DFT results

According to HSE06@PBE, Na₂Zn₂SiSe in P4mm (+3% biaxial strain in the (001) plane) has a theoretical energy gap of 0.75 eV.

At the LDA+SOC level, In₃AlP₂As₂ in Cm shows a theoretical energy gap of 0.37 eV.